CuLa2N3 (Immm) | r2SCAN+rVV10 | calculated bandgap energy: 0.00 eV
tetragonal copper(I) sulfide | HSE | calculated bandgap energy: 1.74 eV; vs measured: Cu2S (P21/c): band gap 1.2 eV (p-type)